Computed values

[hybrid DFT (HSE06)] HfTi7Mo6 (space group Pm) (remark: doubtful: it includes the strain energy of another functional's geometry): ΔH_mix relative to Ti4Mo3 (R-3m) and Hf4Mo3 (R-3m) = 4.703 meV atom⁻¹